First-principles data

| crystal | space group | system | functional | remark | hole mass (harmonic mean over directions) [m_e] |
|---|---|---|---|---|---|
| alpha-CsReO4 | - | - | mBJ | doubtful | 4.787 |
| BeZnTe2 | Pm | Pm order with 58% unlike pairs | LDA | - | 0.336 |